Computed values

Task: estimate the DFT (r2SCAN) result for Ca2Pt3Sn [P6/mmm].
Answer: average volume per atom 22.5 Å3/atom